Simulation summary

Formula	Case	Theory	Remark	Thermochemical onset at 0 K [eV]
gas-phase dissociative ionization e⁻ + Ta(NtBu)(NMe2) → Ta(NMe2) + NtBu⁺ (rearranged) + 2 e⁻	-	PBE0-D3(BJ)//ωB97X-D3(BJ)	not checked against measurements	11.72
e + LaO → La+ + O- + e (ion-pair production, gas phase)	-	PBE0-D3(BJ)//ωB97X-D3(BJ)	not checked against measurements; an atom's spin-orbit lowering may be too small	11.80
gas-phase ion-pair formation e⁻ + Ru(allyl)I(CO)2 → Ru(allyl)I(CO)⁻ + CO⁺ + e⁻	-	PBE0-D3(BJ)//ωB97X-D3(BJ)	not checked against measurements	13.49
gas-phase dissociative ionization e⁻ + CNMe → NMe + C⁺ + 2 e⁻	parent molecule: methyl isocyanide	PBE0-D3(BJ)//ωB97X-D3(BJ)	-	20.15
ionizing collision of an electron with a free AsOF2 molecule producing AsF2 + O⁺ + 2e	-	ωB97M-V//ωB97X-D3(BJ)	not checked against measurements	17.11
the gas-phase dissociative ionization e⁻ + NI → N + I⁺ + 2 e⁻	-	ωB97M-V//ωB97X-D3(BJ)	not checked against measurements	11.88
gas-phase dissociative electron attachment e⁻ + SnH2(iPr) → SnH2⁻ + iPr	-	ωB97M-V//ωB97X-D3(BJ)	not checked against measurements	0.25
reaction GaH(PH3)(g) + e⁻ → GaH⁻(g) + PH3(g)	-	CCSD(T)//ωB97X-D3(BJ)	not checked against measurements	0.07